Calculated properties

DFT-PBEsol run on MgCa4S5 (Immm) finished: formation enthalpy = -2.04 eV/atom
MACE-MPA-0 (machine-learned potential) run on InZnSc (P63mc) finished: formation enthalpy = -0.38 eV/atom
SevenNet-0 (machine-learned potential) run on V2KBr5Cl (Cm) finished: formation enthalpy = -1.28 eV/atom
SCAN run on ordered Mg1.75Cd0.25Si (P-43m) finished: formation enthalpy = -0.15 eV/atom
MS-PBEl run on BiHgBaRb (F-43m) (remark: doubtful: it includes the strain energy of another functional's geometry) finished: formation enthalpy = -0.60 eV/atom
MS-B86bl run on Nb4Ta3C3N4 (P3m1) (remark: doubtful: it includes the strain energy of another functional's geometry) finished: formation enthalpy = -0.70 eV/atom
DFT-PBEsol run on Ti3Hf4CN6 (R3m) finished: formation enthalpy = -1.75 eV/atom
r²SCAN+SOC run on GaTl2LiF6 (P-3m1) (remark: doubtful: it includes the strain energy of another functional's geometry) finished: formation enthalpy = -2.54 eV/atom
DFT (LDA) run on ordered Hf0.75Zr0.25Cl2 (Cm) finished: formation enthalpy = -2.03 eV/atom
DFT-HSE06 run on Y2La3 (R-3m) (remark: doubtful: it includes the strain energy of another functional's geometry) finished: formation enthalpy = 0.02 eV/atom
DFT-HSE06 run on In2TlRbCl4 (P2/m) finished: formation enthalpy = -1.20 eV/atom
TM run on SnTiZr2Te8 (P2/m) (remark: doubtful: it includes the strain energy of another functional's geometry) finished: formation enthalpy = -0.66 eV/atom
r²SCAN+rVV10 run on Ni3V4 (P6/mmm) finished: formation enthalpy = -0.19 eV/atom
MACE-MPA-0 (machine-learned potential) run on TlLi2I2Cl (I-42m) finished: formation enthalpy = -1.28 eV/atom
DFT-PBEsol run on Y2InP (R-3m) finished: formation enthalpy = -1.06 eV/atom
DFT-HSE06 run on CoCu3Se4 (P-43m) (remark: doubtful: it includes the strain energy of another functional's geometry) finished: formation enthalpy = -0.16 eV/atom
r²SCAN+rVV10 run on Sn2CdPbTe4 (C2/m) finished: formation enthalpy = -0.35 eV/atom
PET-OMAD-S (machine-learned potential) run on PtLaBN (P4/nmm) finished: formation enthalpy = -1.10 eV/atom
MS-B86bl run on InAt3 (C2/m) (remark: doubtful: it includes the strain energy of another functional's geometry) finished: formation enthalpy = -0.65 eV/atom
PET-OMat-S (machine-learned potential) run on Ba2SiS4 (Ama2) finished: formation enthalpy = -1.58 eV/atom
DFT-r2SCAN run on CdRbKCl2Br2 (Cmcm) finished: formation enthalpy = -1.79 eV/atom
DFT-PBEsol run on Ni2La2Ca (Cmmm) finished: formation enthalpy = -0.23 eV/atom
DFT-HSE06 run on NiSbAs (Pmn21) (remark: doubtful: it includes the strain energy of another functional's geometry) finished: formation enthalpy = -0.28 eV/atom
DFT-r2SCAN run on Ta2FeS6 (C2/m), freestanding sheet, 1 layer (remark: doubtful: it includes the strain energy of another functional's geometry) finished: formation enthalpy = -0.94 eV/atom
r²SCAN+rVV10 run on Ti4Ru6Bi2SbAs (Cm) (remark: doubtful: it includes the strain energy of another functional's geometry) finished: formation enthalpy = -0.42 eV/atom
rev-vdW-DF2 run on RhRuSr2Si2 (P-4m2) finished: formation enthalpy = -0.61 eV/atom
MS1 run on Ir6Mo5Ta (Pmm2) (remark: doubtful: it includes the strain energy of another functional's geometry) finished: formation enthalpy = -0.38 eV/atom
DFT-PBEsol run on Hf5Te8 (C2/m) finished: formation enthalpy = -0.81 eV/atom
DFT-HSE06 run on ordered CdSn0.5Ge0.5PAs (C2) finished: formation enthalpy = -0.17 eV/atom
PET-MAD-S 1.6 (machine-learned potential) run on Pd5CuIn4 (P4/mmm) finished: formation enthalpy = -0.49 eV/atom
DFT (LDA) run on palmierite-type Ba3Nb2O8 (R-3m) (remark: doubtful: it includes the strain energy of another functional's geometry) finished: formation enthalpy = -3.19 eV/atom
DFT-PBEsol run on ZnAu8Hf2 (Immm) finished: formation enthalpy = -0.37 eV/atom